Computed values

According to PET-OMat-S (machine-learned potential), a neutral Nb-on-Ti antisite defect (Nb<sub>Ti</sub>) in TiNbCo<sub>4</sub> (F-43m) (24 atoms per supercell, pure elements as reference) has an energy of formation of 0.51 eV.
According to PET-OMat-S (machine-learned potential), a neutral Cd self-interstitial (Cd<sub>i</sub>) in MgCd<sub>2</sub>PAs (P3m1) (30 atoms per supercell, pure elements as reference) has an energy of formation of 1.64 eV.